formula, symmetry, theory, result
2H-S2V, -, r2SCAN+rVV10, sliding barrier ΔE_slide 1.52 meV/Å^2; sliding energy barrier (higher value if there are two interlayer gaps) 1.52 meV/Å^2
rhombohedral BaBi2O24Ru8, "R-3, No. 148", r2SCAN+rVV10, sliding barrier ΔE_slide 2.17 meV/Å^2